First-principles data

When a Mg atom occupying an Al lattice site in ordered AlSb0.125As0.875 (space group F-43m, no. 216) (an ordered alloy, on the 16e site with 3 As + 1 Sb neighbours at a mean 2.49 Å, with the pure elements as reservoirs) is calculated with rev-vdW-DF2 with HSE06 band edges (remark: not checked against measurements), the formation energy with the Fermi level at midgap is 0.57 eV and the equilibrium charge state for a mid-gap Fermi level is -1 e.
When a Pt atom occupying a Bi lattice site in rhombohedral Bi2Se3 (with the pure elements as reservoirs) is calculated with HSE06 (remark: a hybrid suits this metal reservoir poorly; not checked against measurements), the formation energy with the Fermi level at midgap is 0.67 eV, the equilibrium charge state for a mid-gap Fermi level is 1 e, the ΔEf(q = +1) with the Fermi energy at the VBM is 0.25 eV and the ΔEf(q = -1) with the Fermi energy at the VBM is 1.68 eV.
We ran rev-vdW-DF2 with HSE06 band edges on an interstitial Co atom in ordered AlSb0.75As0.25 (space group P-43m, no. 215) (an ordered alloy, with the pure elements as reservoirs) (remark: a lower state may be missing; not checked against measurements) and found that its formation energy with the Fermi level at midgap is 1.65 eV and its equilibrium charge state for a mid-gap Fermi level is 1 e.
We ran HSE06 on a B atom occupying an Al lattice site in ordered Ga0.75Al0.25P (space group P-43m, no. 215) (an ordered alloy, with the pure elements as reservoirs) (remark: not checked against measurements) and found that its formation energy with the Fermi level at midgap is 1.73 eV, its equilibrium charge state for a mid-gap Fermi level is 0.00 e and its ΔEf(q = 0) with the Fermi energy at the VBM is 1.73 eV.
When vanadium (V, which isn't a vacancy) on Al's site in In3AlAs4 (space group P-43m) (an ordered alloy, with the pure elements as reservoirs) is calculated with HSE06 (remark: a hybrid suits this metal reservoir poorly; not checked against measurements), the formation energy with the Fermi level at midgap is 0.45 eV, the equilibrium charge state for a mid-gap Fermi level is 0.00 e and the ΔEf(q = 0) with the Fermi energy at the VBM is 0.45 eV.
When an As atom occupying a S lattice site in ordered ZnSe0.25S0.75 (space group P-43m, no. 215) (an ordered alloy, with the pure elements as reservoirs) is calculated with rev-vdW-DF2 with HSE06 band edges (remark: not checked against measurements), the formation energy with the Fermi level at midgap is 2.14 eV and the equilibrium charge state for a mid-gap Fermi level is -1 e.
When an I atom occupying a S lattice site in zinc-blende CdS (space group F-43m, no. 216) (with the pure elements as reservoirs) is calculated with HSE06 (remark: not checked against measurements), the formation energy with the Fermi level at midgap is 0.12 eV, the equilibrium charge state for a mid-gap Fermi level is 1 e and the ΔEf(q = +1) with the Fermi energy at the VBM is -0.94 eV.
When a Ca atom occupying a Pb lattice site in galena (PbS) (space group Fm-3m, no. 225) (with the pure elements as reservoirs) is calculated with rev-vdW-DF2 with HSE06 band edges (remark: not checked against measurements), the formation energy with the Fermi level at midgap is -3.31 eV and the equilibrium charge state for a mid-gap Fermi level is 0.00 e.
When a Cr atom occupying a Sb lattice site in BiSbTe3 (space group P2/m, no. 10) (an ordered alloy, with the pure elements as reservoirs) is calculated with r2SCAN+rVV10 with HSE06 band edges (remark: an unsure finite-size correction; not checked against measurements), the formation energy with the Fermi level at midgap is -0.40 eV and the equilibrium charge state for a mid-gap Fermi level is 0.00 e.
We ran rev-vdW-DF2 with HSE06 band edges on an interstitial Co atom in ordered In0.25Al0.75As (space group P-43m, no. 215) (an ordered alloy, with the pure elements as reservoirs) (remark: a lower state may be missing; not checked against measurements) and found that its formation energy with the Fermi level at midgap is 2.15 eV and its equilibrium charge state for a mid-gap Fermi level is 1 e.
When an O atom occupying a Te lattice site in ordered Mg0.75Cd0.25Te (space group P-43m, no. 215) (an ordered alloy, with the pure elements as reservoirs) is calculated with HSE06 (remark: not checked against measurements), the formation energy with the Fermi level at midgap is -1.53 eV, the equilibrium charge state for a mid-gap Fermi level is 0.00 e, the ΔEf(q = 0) with the Fermi energy at the VBM is -1.53 eV, the ΔEf(q = -1) with the Fermi energy at the VBM is 1.08 eV and the ΔEf(q = -2) with the Fermi energy at the VBM is 3.71 eV.
When a Be atom occupying an Y lattice site in Al3N4Y (space group Cm, no. 8) (an ordered alloy, with the pure elements as reservoirs) is calculated with rev-vdW-DF2 with HSE06 band edges (remark: not checked against measurements), the formation energy with the Fermi level at midgap is 0.57 eV and the equilibrium charge state for a mid-gap Fermi level is -1 e.
We ran rev-vdW-DF2 with HSE06 band edges on a Cu atom occupying a Dy lattice site in bixbyite Dy2O3 (on the 8a site with 6 O neighbours at a mean 2.28 Å, with the pure elements as reservoirs) (remark: the guest's 4f shell is frozen; not checked against measurements) and found that its formation energy with the Fermi level at midgap is 8.80 eV and its equilibrium charge state for a mid-gap Fermi level is -1 e.
We ran r2SCAN+rVV10 with HSE06 band edges on an interstitial N atom in ordered Mg0.5Zn0.5Se (space group P-4m2, no. 115) (an ordered alloy, with the pure elements as reservoirs) (remark: a lower state may be missing; not checked against measurements) and found that its formation energy with the Fermi level at midgap is 3.20 eV and its equilibrium charge state for a mid-gap Fermi level is 0.00 e.
We ran rev-vdW-DF2 with HSE06 band edges on C on O's site in ceria (CeO2) (space group Fm-3m) (with the pure elements as reservoirs) (remark: an unsure finite-size correction; not checked against measurements) and found that its formation energy with the Fermi level at midgap is 3.54 eV and its equilibrium charge state for a mid-gap Fermi level is 6 e.
When a Cu atom occupying an In lattice site in ordered In0.5Al0.5P (space group P-4m2, no. 115) (with the pure elements as reservoirs) is calculated with HSE06 (remark: not checked against measurements), the formation energy with the Fermi level at midgap is 1.59 eV, the equilibrium charge state for a mid-gap Fermi level is -2 e, the ΔEf(q = 0) with the Fermi energy at the VBM is 2.43 eV, the ΔEf(q = -1) with the Fermi energy at the VBM is 2.82 eV and the ΔEf(q = -2) with the Fermi energy at the VBM is 3.86 eV.
We ran rev-vdW-DF2 with HSE06 band edges on As on Se's site in Ge4SeS3 (space group P-1) (an ordered alloy, with the pure elements as reservoirs) (remark: not checked against measurements) and found that its formation energy with the Fermi level at midgap is 0.87 eV and its equilibrium charge state for a mid-gap Fermi level is -1 e.
We ran rev-vdW-DF2 with HSE06 band edges on a Bi atom occupying a Zr lattice site in O3PbZr (space group Pbam, no. 55) (with the pure elements as reservoirs) (remark: not checked against measurements) and found that its formation energy with the Fermi level at midgap is 7.32 eV and its equilibrium charge state for a mid-gap Fermi level is -1 e.
We ran r2SCAN+rVV10 with HSE06 band edges on an interstitial Co atom in ordered Ga0.5Al0.5Sb (space group P-4m2, no. 115) (an ordered alloy, with the pure elements as reservoirs) (remark: a lower state may be missing; not checked against measurements) and found that its formation energy with the Fermi level at midgap is 1.64 eV and its equilibrium charge state for a mid-gap Fermi level is 1 e.
When a Ge atom occupying a S lattice site in stibnite (S3Sb2) (on the 4c site with 3 Sb neighbours at a mean 2.75 Å, with the pure elements as reservoirs) is calculated with rev-vdW-DF2 with HSE06 band edges (remark: not checked against measurements), the formation energy with the Fermi level at midgap is 1.51 eV and the equilibrium charge state for a mid-gap Fermi level is 2 e.
When a Gd atom occupying an Al lattice site in YAG (Al5O12Y3) (space group Ia-3d, no. 230) (on the 16a site with 6 O neighbours at a mean 1.92 Å, with the pure elements as reservoirs) is calculated with rev-vdW-DF2 with HSE06 band edges (remark: the guest's 4f shell is frozen; not checked against measurements), the formation energy with the Fermi level at midgap is 0.77 eV and the equilibrium charge state for a mid-gap Fermi level is 0.00 e.
We ran r2SCAN with HSE06 band edges on an interstitial Ru atom in O3W (space group P21/c, no. 14) (with the pure elements as reservoirs) (remark: a lower state may be missing; an unsure finite-size correction; not checked against measurements) and found that its formation energy with the Fermi level at midgap is -2.08 eV and its equilibrium charge state for a mid-gap Fermi level is 5 e.
We ran r2SCAN with HSE06 band edges on an interstitial Fe atom in luzonite Ga0.75Al0.25As (an ordered alloy, with the pure elements as reservoirs) (remark: a lower state may be missing; not checked against measurements) and found that its formation energy with the Fermi level at midgap is 2.36 eV and its equilibrium charge state for a mid-gap Fermi level is 1 e.
We ran HSE06 on interstitial W in alpha-MoO3 (space group Pnma) (with the pure elements as reservoirs) (remark: a lower state may be missing; a hybrid suits this metal reservoir poorly; not checked against measurements) and found that its formation energy with the Fermi level at midgap is -3.66 eV, its equilibrium charge state for a mid-gap Fermi level is 5 e, its ΔEf(q = +5) with the Fermi energy at the VBM is -12.46 eV, its ΔEf(q = +3) with the Fermi energy at the VBM is -8.80 eV, its ΔEf(q = +2) with the Fermi energy at the VBM is -6.28 eV and its ΔEf(q = +1) with the Fermi energy at the VBM is -3.57 eV.
When a Be atom occupying a Zr lattice site in ordered Hf0.5Zr0.5O2 (space group Cmmm, no. 65) (with the pure elements as reservoirs) is calculated with r2SCAN with HSE06 band edges (remark: not checked against measurements), the formation energy with the Fermi level at midgap is 5.75 eV and the equilibrium charge state for a mid-gap Fermi level is -2 e.
We ran r2SCAN with HSE06 band edges on Ge on Se's site in MgZn3Se4 (space group P-43m) (an ordered alloy, in the growth that favours it most, with chemical potentials relative to the elements of 0 eV for Ge and -1.7 eV for Se) (remark: not checked against measurements) and found that its formation energy with the Fermi level at midgap is 2.42 eV.